At the r2SCAN + a wind-force scattering model level, the jump of one matrix rhenium atom into an adjacent vacant rhenium site in Re-Al compound Re2Al (I4/mmm) (jump vector (-1, 0, 0) in fractional coordinates, jump length 2.98 Å) (remark: this method missed its lab check; its sign is often wrong in transition metals) shows an electron-wind coefficient K = Z*_wind ρ for current along the jump (negative for a push along the electron flow) of -147 micro-ohm cm.